Calculated properties

Calculations on iridium germanide (IrGe) (P4/nmm) with PBEsol (remark: without LO-TO splitting) yield a highest zone-center phonon frequency of 221 cm-1.
Calculations on ReNbSe$_2$Te$_2$ (P3m1) with optB88-vdW+SOC yield a density of states within about 0.2 eV of the Fermi level of 0.846 states/eV per atom and a largest spin moment on one atom of 0.003 μB.
Calculations on MgLaCuP2 (P3m1) (-1.6% biaxial strain in the (11-20) plane) with r2SCANh+SOC yield a volume of 20.2 Å³/atom.
Calculations on Fe$_3$Ni$_4$Ga intermetallic (P4/mmm) with optB88-vdW (remark: doubtful: it includes the strain energy of another functional's geometry) yield a formation energy of -0.10 eV/atom.